DFT results

- ZrSnSe4 [P-3m1], +2% biaxial strain in the (0001) plane: PET-OMat-S+D3(BJ) (machine-learned potential) energy relative to the unstrained cell 8.424 meV/atom, mean in-plane stress, positive in tension 2.492 GPa